First-principles data

gas-phase reaction ZnCl(O2CH) → ZnHCl + CO2
functional: transition-state theory on ωB97M(2)//PBE0-D3(BJ)
remark: not checked against measurements
log10 of the first-order rate coefficient at the high-pressure limit, in s⁻¹, at 200 °C: -3.5
log10 of the first-order rate coefficient at the high-pressure limit, in s⁻¹, at 300 °C: -0.5
log10 of the first-order rate coefficient at the high-pressure limit, in s⁻¹, at 400 °C: 1.6

AuAl (P21/m), Al on Au's site, site of multiplicity 2 and symmetry m, lowest such form found, cell with β = 92°
functional: PBEsol + dilute-defect thermodynamics
remark: not checked against measurements
E_f^eff (300 °C, stoichiometric): 0.97 eV
E_f^eff (300 °C, 0.2 at.% excess Al): 0.00 eV
E_f^eff (300 °C, 0.2 at.% excess Au): 1.94 eV

reaction Mo((CH3)3CNH)((CH3)3CN)(NH)* → Mo((CH3)3CN)(NH)* + (CH3)3CNH* on Mo/N-terminated β-Mo2N(001)
functional: harmonic transition-state theory on rev-vdW-DF2
remark: this method missed its lab check on barriers; the program warned about an electronic state
base-10 logarithm of the forward reaction rate constant in s⁻¹ at 200 °C: 7.0
base-10 logarithm of the forward reaction rate constant in s⁻¹ at 300 °C: 8.0
base-10 logarithm of the forward reaction rate constant in s⁻¹ at 400 °C: 8.7
log10 kb (s⁻¹ per site, unit coverages) at 300 °C: 7.8

TiN(100) (clean surface), reaction Ru(tmm)(CO)3 → Ru(tmm)(CO)2* + CO* (Ru(tmm)(CO)3 = tricarbonyl(trimethylenemethane)ruthenium) at a full inhibitor layer of benzenethiol (bound by PhSH → C6H5S* + ½ H2; 2.8 per nm²), less one molecule per cell,, 1.78 nm² surface unit cell, gas-phase pressure of 10 Pa
functional: transition-state theory on optB88-vdW//r2SCAN+rVV10
remark: not checked against measurements; a spectator ligand has slipped on or left its metal; an unconfirmed saddle; its electronic state is in doubt; the product can fall back, so it assumes a further step that takes 1 s; with estimated vibrations
log10 of the site-normalized net reaction rate in s⁻¹ at 150 °C, with competing channels neglected: -5.7
log10 of the site-normalized net reaction rate in s⁻¹ at 250 °C, with competing channels neglected: -5.2
log10 of the site-normalized net reaction rate in s⁻¹ at 350 °C, with competing channels neglected: -6.1